{"formula": "Ba2BiSb3Se8", "sg": "Cm", "xc": "rev-vdW-DF2", "formation energy from the elements [eV atom⁻¹]": -0.76}
{"formula": "TaNO", "sg": "C2/m", "case": "+0.75% shear, axes [100] and [010]", "xc": "DFT (r2SCAN)", "strain energy per atom [meV per atom]": 0.146, "τ [GPa]": 0.472}
{"formula": "Y2VCo2", "sg": "Immm", "xc": "PET-OMat-S (machine-learned potential)", "remark": "without LO-TO splitting", "highest phonon wavenumber at q = 0 (without LO–TO splitting) [1/cm]": 228}
{"formula": "Mg2AgF5", "sg": "Cmcm", "case": "(001) biaxial strain, ε = +2%", "xc": "hybrid DFT (HSE06)", "computed bandgap [eV]": 4.33}
{"formula": "hexagonal CdS", "case": "+2% equibiaxial strain in (10-10), other strain components zero", "xc": "DFT-PBEsol", "remark": "doubtful", "static k value": 10.3, "expt.": "unstrained CdS (P63mc): static permittivity 9.4"}
{"formula": "FeS", "sg": "P-6m2", "xc": "DFT (LDA)", "remark": "not the ground state", "magnetic moment [Bohr magnetons per atom]": 0.89}
{"formula": "CsAu", "sg": "Pm-3m", "case": "2 GPa", "xc": "DFT-PBEsol", "remark": "doubtful", "static k value": 9.5}
{"formula": "Np", "sg": "P4/nmm", "xc": "BEEF-vdW", "density of electronic states g(E) within roughly 0.2 eV on either side of the Fermi level [states/eV per atom]": 2.310, "mean magnitude of the group velocity on the Fermi surface [10⁵ m/s]": 2.070, "total energy with respect to the Pnma structure [meV per atom]": 65.65}
{"formula": "Ir3RhAl4", "sg": "P2/m", "xc": "DFT (r2SCAN)", "density [g/cm^3]": 11.85, "mean nearest-neighbour (NN) spacing [Å]": 2.569, "a [Å]": 4.276, "b [Å]": 2.915, "lattice parameter c [Å]": 9.025, "conventional unit-cell parameter β [degrees]": 101.2}
{"formula": "Ag2ZnSnS4", "sg": "P-42c", "xc": "MACE-MPA-0 (machine-learned potential)", "cell volume per atom [Å3/atom]": 23.6}
{"formula": "Ge2H7NS", "sg": "Cc", "xc": "rVV10", "directionally averaged hole effective mass (harmonic mean) [m_e]": 1.748}
{"formula": "Y8Ni", "sg": "P-62m", "xc": "PBEsol+SOC", "computed bandgap [eV]": 0.00}